At the r2SCAN level, a sheet of ScSe2 shows an electron affinity of 4.42 eV.